We ran B3LYP-D4/C-PCM with no outer waters on the aqueous species Ru(C₄H₄NO₂)(H₂O)₅²⁺ (octahedral, doublet, ligand bound by 1 amide N; ligand, in any protonation state: succinimidate) and found that its bond length from Ru to the ligand's amide N is 2.071 Å, its shortest Ru–Ow bond distance is 2.029 angstrom and its longest Ru–water bond distance is 2.135 angstrom.